Calculated properties

| Crystal | Space group | Case | Functional | Result | experiment |
|---|---|---|---|---|---|
| tetragonal Fe13Co3 | P4/mmm | - | r2SCAN+DMFT at 600 K with a fixed double counting, paramagnetic | charge gap of the paramagnetic DMFT solution 0.0 eV; maximum DMFT instantaneous local moment √⟨m_z²⟩ 2.44 μB; largest persistent on-site moment along one axis in the paramagnetic DMFT solution 2.00 μB | - |
| orthorhombic YFe4Ge2 | Pnnm | - | PBEsol+DMFT at 600 K with a fixed double counting, paramagnetic | charge gap of the paramagnetic DMFT solution 0.0 eV; DMFT mass enhancement 3.80; DMFT Sommerfeld coefficient C_el/T per formula unit 150.5 mJ/(mol K²); maximum DMFT instantaneous local moment √⟨m_z²⟩ 2.31 μB; largest persistent on-site moment along one axis in the paramagnetic DMFT solution 1.70 μB | - |
| cubic WMn | Pm-3m | double counting: fixed, bands: pbesol, kelvin: 600 | PBEsol+DMFT at 600 K with a fixed double counting, paramagnetic | charge gap of the paramagnetic DMFT solution 0.0 eV; DMFT mass enhancement 1.95; DMFT Sommerfeld coefficient C_el/T per formula unit 22.0 mJ/(mol K²); largest persistent on-site moment along one axis in the paramagnetic DMFT solution 0.93 μB; maximum DMFT instantaneous local moment √⟨m_z²⟩ 2.07 μB | - |
| orthorhombic Mn3Fe5 | Cmmm | u: 6.2, double counting: fixed, bands: pbesol, kelvin: 600 | PBEsol+DMFT at 600 K with U = 6.2 eV and a fixed double counting, paramagnetic | charge gap of the paramagnetic DMFT solution 0.0 eV; largest persistent on-site moment along one axis in the paramagnetic DMFT solution 2.88 μB; maximum DMFT instantaneous local moment √⟨m_z²⟩ 3.25 μB | - |
| rhombohedral Cr3NbS8 | R-3m | - | PBEsol+DMFT at 600 K with a fixed double counting, paramagnetic | charge gap of the paramagnetic DMFT solution 0.0 eV; maximum DMFT instantaneous local moment √⟨m_z²⟩ 3.01 μB; long-time local moment from DMFT 2.66 μB | - |
| tetragonal Fe5B3 | I4/mcm | - | r2SCAN+DMFT at 600 K with a fixed double counting, paramagnetic | charge gap of the paramagnetic DMFT solution 0.0 eV | - |
| Zr2Mo2C3 | C2/m | - | r2SCAN+DMFT at 600 K with a fixed double counting, paramagnetic | charge gap of the paramagnetic DMFT solution 0.0 eV; DMFT mass enhancement 1.07; maximum DMFT instantaneous local moment √⟨m_z²⟩ 1.73 μB; largest persistent on-site moment along one axis in the paramagnetic DMFT solution 0.09 μB | - |
| tetragonal Ni2Rh | I4/mmm | double counting: fixed, kelvin: 600 | r2SCAN+DMFT at 600 K with a fixed double counting, paramagnetic | charge gap of the paramagnetic DMFT solution 0.0 eV | - |
| trigonal Mn2Co3Al | P-3m1 | double counting: fixed, bands: r2scan, kelvin: 600 | r2SCAN+DMFT at 600 K with a fixed double counting, paramagnetic | charge gap of the paramagnetic DMFT solution 0.0 eV; largest persistent on-site moment along one axis in the paramagnetic DMFT solution 3.16 μB; maximum DMFT instantaneous local moment √⟨m_z²⟩ 3.41 μB | - |
| tetragonal Mn2Ga5 | P4/mbm | - | r2SCAN+DMFT at 600 K with a fixed double counting, paramagnetic | charge gap of the paramagnetic DMFT solution 0.0 eV; maximum DMFT instantaneous local moment √⟨m_z²⟩ 2.78 μB; largest persistent on-site moment along one axis in the paramagnetic DMFT solution 2.19 μB | - |
| Ti4N | Cmmm | - | r2SCAN+DMFT at 600 K with a fixed double counting, paramagnetic | charge gap of the paramagnetic DMFT solution 0.0 eV; DMFT mass enhancement 1.17; DMFT Sommerfeld coefficient C_el/T per formula unit 6.5 mJ/(mol K²); DMFT instantaneous local magnetic moment 1.588 μB; long-time local moment from DMFT 0.11 μB | - |
| Ti3Al | P63/mmc | - | r2SCAN+DMFT at 600 K with a fixed double counting, paramagnetic | charge gap of the paramagnetic DMFT solution 0.0 eV; DMFT mass enhancement 1.20; DMFT Sommerfeld coefficient C_el/T per formula unit 6.3 mJ/(mol K²); DMFT instantaneous local magnetic moment 1.638 μB; long-time local moment from DMFT 0.12 μB | band gap = 0 eV (metallic, no gap) |
| cubic Mn3Co4Si | Im-3m | double counting: fixed, bands: r2scan, kelvin: 600 | r2SCAN+DMFT at 600 K with a fixed double counting, paramagnetic | charge gap of the paramagnetic DMFT solution 0.0 eV; largest persistent on-site moment along one axis in the paramagnetic DMFT solution 3.17 μB; maximum DMFT instantaneous local moment √⟨m_z²⟩ 3.41 μB | - |
| hexagonal CaNi3Zn2 | P6/mmm | - | r2SCAN+DMFT at 600 K with a fixed double counting, paramagnetic | charge gap of the paramagnetic DMFT solution 0.0 eV; DMFT mass enhancement 1.27; DMFT Sommerfeld coefficient C_el/T per formula unit 8.9 mJ/(mol K²); maximum DMFT instantaneous local moment √⟨m_z²⟩ 0.90 μB; largest persistent on-site moment along one axis in the paramagnetic DMFT solution 0.05 μB | - |
| orthorhombic Ti3WMo2B4 | Amm2 | double counting: fixed, bands: pbesol, kelvin: 600 | PBEsol+DMFT at 600 K with a fixed double counting, paramagnetic | charge gap of the paramagnetic DMFT solution 0.0 eV; DMFT mass enhancement 1.10; DMFT Sommerfeld coefficient C_el/T per formula unit 6.3 mJ/(mol K²); largest persistent on-site moment along one axis in the paramagnetic DMFT solution 0.10 μB; maximum DMFT instantaneous local moment √⟨m_z²⟩ 1.72 μB | - |
| rhombohedral CoNi3 | R-3m | - | r2SCAN+DMFT at 600 K with a fixed double counting, paramagnetic | charge gap of the paramagnetic DMFT solution 0.0 eV; maximum DMFT instantaneous local moment √⟨m_z²⟩ 1.59 μB; largest persistent on-site moment along one axis in the paramagnetic DMFT solution 0.76 μB | - |
| cubic Ti3Zn2N | P4_132 | - | r2SCAN+DMFT at 600 K with a fixed double counting, paramagnetic | charge gap of the paramagnetic DMFT solution 0.0 eV; DMFT mass enhancement 1.29 | - |
| tetragonal Fe5Ga3Ge2 | P4/mmm | double counting: fixed, bands: r2scan, kelvin: 600 | r2SCAN+DMFT at 600 K with a fixed double counting, paramagnetic | charge gap of the paramagnetic DMFT solution 0.0 eV; largest persistent on-site moment along one axis in the paramagnetic DMFT solution 1.85 μB; maximum DMFT instantaneous local moment √⟨m_z²⟩ 2.34 μB | - |
| orthorhombic Y2Co5B4 | Fmmm | - | r2SCAN+DMFT at 600 K with a fixed double counting, paramagnetic | charge gap of the paramagnetic DMFT solution 0.0 eV; DMFT mass enhancement 1.22; DMFT Sommerfeld coefficient C_el/T per formula unit 16.2 mJ/(mol K²); maximum DMFT instantaneous local moment √⟨m_z²⟩ 1.39 μB; largest persistent on-site moment along one axis in the paramagnetic DMFT solution 0.16 μB | - |
| hexagonal Ti3V2Si3 | P6_3/mcm | - | PBEsol+DMFT at 600 K with a fixed double counting, paramagnetic | charge gap of the paramagnetic DMFT solution 0.0 eV; DMFT mass enhancement 1.22; DMFT Sommerfeld coefficient C_el/T per formula unit 18.6 mJ/(mol K²); DMFT instantaneous local magnetic moment 1.844 μB; long-time local moment from DMFT 0.19 μB | - |
| tetragonal FeZn | P4/mmm | - | r2SCAN+DMFT at 600 K with a fixed double counting, paramagnetic | charge gap of the paramagnetic DMFT solution 0.0 eV; maximum DMFT instantaneous local moment √⟨m_z²⟩ 2.28 μB; largest persistent on-site moment along one axis in the paramagnetic DMFT solution 1.81 μB | - |
| Ni3N | P6322 | - | PBEsol+DMFT at 600 K with a fixed double counting, paramagnetic | charge gap of the paramagnetic DMFT solution 0.0 eV; DMFT mass enhancement 1.51; DMFT Sommerfeld coefficient C_el/T per formula unit 7.8 mJ/(mol K²); maximum DMFT instantaneous local moment √⟨m_z²⟩ 1.07 μB; largest persistent on-site moment along one axis in the paramagnetic DMFT solution 0.09 μB | - |
| triclinic Cu5O2(AsO4)2 | P-1 | double counting: fixed, bands: r2scan, kelvin: 600 | r2SCAN+DMFT at 600 K with no U on the anions and a fixed double counting, paramagnetic | charge gap of the paramagnetic DMFT solution 0.0 eV; largest persistent on-site moment along one axis in the paramagnetic DMFT solution 0.50 μB; maximum DMFT instantaneous local moment √⟨m_z²⟩ 0.78 μB | - |
| Sc4Ni3Sn4 | R3 | double counting: fixed, kelvin: 600 | PBEsol+DMFT at 600 K with a fixed double counting, paramagnetic | charge gap of the paramagnetic DMFT solution 0.0 eV; DMFT mass enhancement 1.07; DMFT Sommerfeld coefficient C_el/T per formula unit 18.3 mJ/(mol K²); largest persistent on-site moment along one axis in the paramagnetic DMFT solution 0.00 μB; maximum DMFT instantaneous local moment √⟨m_z²⟩ 0.98 μB | - |